{"compound": "rhombohedral Ag₂Cl₆NaSc", "space_group": "R3, no. 146", "method": "DFT (PBEsol)", "lowest q = 0 optical phonon frequency ν_opt (minus sign if imaginary) [cm^-1]": 36.65}
{"compound": "orthorhombic CrPt₂", "space_group": "Immm, no. 71", "method": "DFT (PBEsol)", "remark": "not the ground state; doubtful", "lowest q = 0 optical phonon frequency ν_opt (minus sign if imaginary) [cm^-1]": 111.0}
{"compound": "Mg5ZnSTe5", "space_group": "P3m1", "method": "PET-OMat-S+D3(BJ) (machine-learned potential)", "lowest q = 0 optical phonon frequency ν_opt (minus sign if imaginary) [cm^-1]": 21.21}
{"compound": "tetragonal Sb₅Se₄", "space_group": "I4/m, no. 87", "method": "PET-OMAD-S (machine-learned potential)", "lowest q = 0 optical phonon frequency ν_opt (minus sign if imaginary) [cm^-1]": -81.40}
{"compound": "trigonal C₄NbSiTa₂", "space_group": "P3m1, no. 156", "method": "DFT (PBEsol)", "lowest q = 0 optical phonon frequency ν_opt (minus sign if imaginary) [cm^-1]": 66.49}
{"compound": "Pd3Si4", "space_group": "R-3m", "method": "PET-MAD-S 1.6 (machine-learned potential)", "lowest q = 0 optical phonon frequency ν_opt (minus sign if imaginary) [cm^-1]": 66.05}
{"compound": "BaCuPb2", "space_group": "Cmcm", "method": "HSE06 hybrid DFT", "lowest q = 0 optical phonon frequency ν_opt (minus sign if imaginary) [cm^-1]": 27.26}
{"compound": "GeSeTe", "system": "ultrathin sheet, biaxial strain ε∥ = +1%", "method": "r2SCAN meta-GGA", "lowest q = 0 optical phonon frequency ν_opt (minus sign if imaginary) [cm^-1]": 63.59}
{"compound": "orthorhombic Ni₂Pd₃RuSi₃", "space_group": "Amm2, no. 38", "method": "PET-OMat-S (machine-learned potential)", "lowest q = 0 optical phonon frequency ν_opt (minus sign if imaginary) [cm^-1]": 89.30}
{"compound": "Sc2CrPt9", "space_group": "P4/mmm", "method": "PET-OMat-S (machine-learned potential)", "lowest q = 0 optical phonon frequency ν_opt (minus sign if imaginary) [cm^-1]": 61.87}
{"compound": "orthorhombic Hf₂PPd", "space_group": "Cmcm, no. 63", "method": "SevenNet-l3i5 (machine-learned potential)", "lowest q = 0 optical phonon frequency ν_opt (minus sign if imaginary) [cm^-1]": -35.45}
{"compound": "rhombohedral CaGaZn₂", "space_group": "R3̄m, no. 166", "method": "PET-OMAD-S (machine-learned potential)", "lowest q = 0 optical phonon frequency ν_opt (minus sign if imaginary) [cm^-1]": 101.2}
{"compound": "orthorhombic Cu₂Pt₆Zn", "space_group": "Fmmm, no. 69", "method": "DFT (PBEsol)", "lowest q = 0 optical phonon frequency ν_opt (minus sign if imaginary) [cm^-1]": 93.03}
{"compound": "trigonal CuSn₄", "space_group": "P3₁21, no. 152", "method": "PET-OMat-S (machine-learned potential)", "lowest q = 0 optical phonon frequency ν_opt (minus sign if imaginary) [cm^-1]": 38.25}
{"compound": "Pb2ZnSnTe4", "space_group": "R3m", "method": "PET-OMAD-S (machine-learned potential)", "lowest q = 0 optical phonon frequency ν_opt (minus sign if imaginary) [cm^-1]": 24.44}
{"compound": "Cs2Cu2HfSe4", "space_group": "C222", "method": "PET-OMat-S (machine-learned potential)", "lowest q = 0 optical phonon frequency ν_opt (minus sign if imaginary) [cm^-1]": 45.08}
{"compound": "orthorhombic Ni₃Zr₂", "space_group": "Cmce, no. 64", "method": "HSE06 hybrid DFT", "lowest q = 0 optical phonon frequency ν_opt (minus sign if imaginary) [cm^-1]": 41.73}
{"compound": "trigonal Co₂Nb₃RuSi₃", "space_group": "P3m1, no. 156", "method": "SevenNet-l3i5 (machine-learned potential)", "lowest q = 0 optical phonon frequency ν_opt (minus sign if imaginary) [cm^-1]": 85.80}
{"compound": "orthorhombic CuHfLiScSn₄", "space_group": "Pmm2, no. 25", "method": "PET-OMat-S (machine-learned potential)", "lowest q = 0 optical phonon frequency ν_opt (minus sign if imaginary) [cm^-1]": 56.92}
{"compound": "TaCrIr6", "space_group": "P4/mmm", "method": "DFT-LDA", "lowest q = 0 optical phonon frequency ν_opt (minus sign if imaginary) [cm^-1]": 113.8}
{"compound": "triclinic C₆H₂B₂F₂Se₄", "space_group": "P1̄, no. 2", "method": "HSE06+D3(BJ)", "lowest q = 0 optical phonon frequency ν_opt (minus sign if imaginary) [cm^-1]": 29.52}
{"compound": "tetragonal ordered W₀.₆Mo₀.₄Ru", "space_group": "P4/mmm, no. 123", "method": "DFT (PBEsol)", "lowest q = 0 optical phonon frequency ν_opt (minus sign if imaginary) [cm^-1]": 55.55}
{"compound": "CeTeF", "space_group": "P63/mmc", "method": "SevenNet-l3i5 (machine-learned potential)", "lowest q = 0 optical phonon frequency ν_opt (minus sign if imaginary) [cm^-1]": 63.86}
{"compound": "rhombohedral BGa₃InP₅", "space_group": "R3m, no. 160", "method": "MACE-MPA-0 (machine-learned potential)", "lowest q = 0 optical phonon frequency ν_opt (minus sign if imaginary) [cm^-1]": 47.06}